At the DFT (PBEsol) level, N at the asymmetric 52.2° grain boundary (3 -4 0)/(2 -11 10) (Σ75) in fcc Cu (lowest arrangement found, 2.09 solute atoms per nm²) (remark: not checked against measurements) shows a ΔE_seg averaged per solute atom, reference most stable site in bulk Cu (negative = bound) of -0.78 eV.